Task: estimate the r2SCAN meta-GGA result for the (11-20) surface of SrAgBi (R-3m) (5.0 Å film).
Answer: WF 3.30 eV

Q: What does DFT (PBEsol) give for ZnGeSbP (I212121)?
A: The volume per atom is 23.6 A^3/atom.